With r2SCAN meta-GGA, we obtain for ZnAl4As4Se [R3m] (remark: signs depend on the cell's orientation) a second-harmonic coefficient (d33) of 32.5 pm/V, a second-harmonic coefficient (d22) of -21.2 pm/V and a second-harmonic coefficient (d31) of -16.7 pm/V.
With r2SCAN meta-GGA, we obtain for Ag2SiTe3 [Cc] (remark: signs depend on the cell's orientation) a second-harmonic coefficient (d32) of 247 pm/V, a second-harmonic coefficient (d12) of -224 pm/V, a second-harmonic coefficient (d11) of 165 pm/V, a second-harmonic coefficient (d31) of 132 pm/V, a second-harmonic coefficient (d33) of -90.3 pm/V and a second-harmonic coefficient (d13) of -51.5 pm/V.
With r2SCAN meta-GGA, we obtain for RbHSeO4 [P1] (remark: signs depend on the cell's orientation) a second-harmonic coefficient (d14) of -0.56 pm/V, a second-harmonic coefficient (d11) of -0.45 pm/V, a second-harmonic coefficient (d16) of -0.23 pm/V, a second-harmonic coefficient (d22) of -0.22 pm/V, a second-harmonic coefficient (d31) of -0.07 pm/V and a second-harmonic coefficient (d33) of 0.05 pm/V.
With r2SCAN meta-GGA, we obtain for BaSb [P-6m2] (remark: signs depend on the cell's orientation) a second-harmonic coefficient (d22) of -9.57 pm/V.
With r2SCAN meta-GGA, we obtain for CaAgInF6 [P42nm] (remark: signs depend on the cell's orientation) a second-harmonic coefficient (d31) of -0.74 pm/V and a second-harmonic coefficient (d33) of 0.20 pm/V.
Calculations on tetragonal KNbO3 with r2SCAN meta-GGA (remark: signs depend on the cell's orientation) yield a second-harmonic coefficient (d33) of 15.6 pm/V and a second-harmonic coefficient (d31) of 8.04 pm/V.
With r2SCAN meta-GGA, we obtain for BaSrMgSi2O7 [P2_1] (remark: signs depend on the cell's orientation) a second-harmonic coefficient (d22) of -0.26 pm/V, a second-harmonic coefficient (d23) of 0.23 pm/V, a second-harmonic coefficient (d16) of -0.10 pm/V and a second-harmonic coefficient (d14) of -0.09 pm/V.
Calculations on CaAs2S4 [P1] with r2SCAN meta-GGA (remark: signs depend on the cell's orientation) yield a second-harmonic coefficient (d11) of -153 pm/V, a second-harmonic coefficient (d33) of 46.4 pm/V, a second-harmonic coefficient (d31) of 26.4 pm/V, a second-harmonic coefficient (d22) of -18.2 pm/V, a second-harmonic coefficient (d13) of 17.6 pm/V and a second-harmonic coefficient (d23) of -6.71 pm/V.
With r2SCAN meta-GGA, we obtain for Ca2MgWN4 [Pmn21] (remark: signs depend on the cell's orientation) a second-harmonic coefficient (d33) of -2.95 pm/V, a second-harmonic coefficient (d31) of 2.61 pm/V and a second-harmonic coefficient (d32) of 2.35 pm/V.
With r2SCAN meta-GGA, we obtain for K3B3O4(OH)4·2H2O [Cmc2_1] (remark: signs depend on the cell's orientation) a second-harmonic coefficient (d33) of 0.63 pm/V, a second-harmonic coefficient (d32) of -0.40 pm/V and a second-harmonic coefficient (d31) of -0.05 pm/V.
With r2SCAN meta-GGA, we obtain for ordered Mg0.125Cd0.875Te [F-43m] (remark: signs depend on the cell's orientation) a second-harmonic coefficient (d14) of 54.8 pm/V.
With r2SCAN meta-GGA, we obtain for Sn(PF6)F [P1] (remark: signs depend on the cell's orientation) a second-harmonic coefficient (d11) of 0.34 pm/V, a second-harmonic coefficient (d33) of 0.21 pm/V, a second-harmonic coefficient (d32) of -0.16 pm/V, a second-harmonic coefficient (d22) of -0.13 pm/V, a second-harmonic coefficient (d13) of -0.13 pm/V and a second-harmonic coefficient (d16) of 0.11 pm/V.